Simulation summary

Q: What does HSE06 on r2SCAN geometries give for an O atom (bonded to 1 In, 1 Ga and 1 Zn; 2.83 Å from the defect) at an O vacancy holding one H (charge +1; as H on metal; the missing O was bonded to 2 In, 1 Ga and 1 Zn; nearest metals Ga at 1.7 Å, In at 2.4 Å, Zn at 2.6 Å, In at 2.8 Å and Zn at 3.2 Å) in InGaZnO₄ in the amorphous phase (remark: such values missed their lab check; a learned potential made the glass)?
A: The ¹⁷O quadrupole coupling C_Q (eQV_zz/h) is 5.32 MHz.